- [SiO(OH)$_3$]⁻ anion in water, singlet with a tetrahedral ligand arrangement: ωB97M-V/SMD//B3LYP-D4 with no outer waters Wiberg bond order from Si to oxo 1.11, lowest Wiberg bond order from Si to hydroxide 0.66, highest Wiberg bond order from Si to hydroxide 0.67